| crystal | symmetry | system | functional | remark | result |
|---|---|---|---|---|---|
| Al$_4$NiPt$_3$ | P4/mmm | Ag substituting for Pt (14-fold site), site fraction 1/12 | r2SCAN meta-GGA | - | average DOS within approximately ±0.4 eV of the Fermi level 0.338 states/eV per atom |
| InGaAlTe4 | I-4 | - | HSE06 hybrid DFT | doubtful: it includes the strain energy of another functional's geometry | E$_{form}$ -0.39 eV/atom |